DFT results

## H$_{12}$SbTl$_{7}$ [Pm, #6]
r2SCAN results
occupation n_6s per Tl atom: 1.6
centre of gravity of the occupied Tl 6s states with respect to the Fermi energy: -5.83 eV
occupation n_6p per Tl atom: 1.4
centre of gravity of the occupied Tl 6p states with respect to the Fermi energy: -3.08 eV
occupation n_5s per Sb atom: 1.6
centre of gravity of the occupied Sb 5s states with respect to the Fermi energy: -8.65 eV

## Cu$_{3}$Sn$_{4}$ [R$\bar{3}$m, #166]
r2SCAN results
occupation n_3d per Cu atom: 9.7
centre of gravity of the occupied Cu 3d states with respect to the Fermi energy: -3.63 eV
occupation n_5s per Sn atom: 1.6
centre of gravity of the occupied Sn 5s states with respect to the Fermi energy: -7.20 eV
occupation n_5p per Sn atom: 2.7
centre of gravity of the occupied Sn 5p states with respect to the Fermi energy: -3.52 eV

## AgGa$_{3}$La [I$\bar{4}$m2, #119]
r2SCAN results
occupation n_5d per La atom: 2.1
centre of gravity of the occupied La 5d states with respect to the Fermi energy: -2.29 eV
occupation n_4f per La atom: 0.2
centre of gravity of the occupied La 4f states with respect to the Fermi energy: -1.66 eV
occupation n_4d per Ag atom: 9.7
centre of gravity of the occupied Ag 4d states with respect to the Fermi energy: -5.34 eV

## hexagonal Y(OH)3 [P63/m]
r2SCAN results
occupation n_4d per Y atom: 1.1
DOS-weighted average of E − E$_{VBM}$ over occupied Y 4d states: -2.82 eV
occupation n_2p per O atom: 5.0
DOS-weighted average of E − E$_{VBM}$ over occupied O 2p states: -2.52 eV
occupation n_1s per H atom: 0.3
DOS-weighted average of E − E$_{VBM}$ over occupied H 1s states: -5.32 eV

## Mn$_{3}$NNi antiperovskite
r2SCAN results
occupation n_3d per Mn atom: 5.5
centre of gravity of the occupied Mn 3d states with respect to the Fermi energy: -3.12 eV
occupation n_3d per Ni atom: 8.9
centre of gravity of the occupied Ni 3d states with respect to the Fermi energy: -1.62 eV
occupation n_2p per N atom: 4.4
centre of gravity of the occupied N 2p states with respect to the Fermi energy: -6.57 eV

## NaCo2Mo2O10H3 [C2/m]
r²SCAN+U results
occupation n_3d per Co atom: 7.2
DOS-weighted average of E − E$_{VBM}$ over occupied Co 3d states: -2.29 eV
occupation n_4d per Mo atom: 3.4
DOS-weighted average of E − E$_{VBM}$ over occupied Mo 4d states: -4.57 eV
occupation n_2p per O atom: 4.9
DOS-weighted average of E − E$_{VBM}$ over occupied O 2p states: -3.19 eV

## Br$_{8}$In$_{2}$Pb [C2/c, #15]
r²SCAN+rVV10 results
occupation n_6s per Pb atom: 2.0
DOS-weighted average of E − E$_{VBM}$ over occupied Pb 6s states: -6.48 eV
occupation n_6p per Pb atom: 1.3
occupation n_5s per In atom: 0.9
DOS-weighted average of E − E$_{VBM}$ over occupied In 5s states: -5.82 eV
occupation n_5p per In atom: 1.4

## Cs3As2F9 [P-3m1]
r2SCAN results
occupation n_5p per Cs atom: 6.0
DOS-weighted average of E − E$_{VBM}$ over occupied Cs 5p states: -7.72 eV
occupation n_4s per As atom: 1.7
DOS-weighted average of E − E$_{VBM}$ over occupied As 4s states: -7.88 eV
occupation n_4p per As atom: 1.3
DOS-weighted average of E − E$_{VBM}$ over occupied As 4p states: -6.14 eV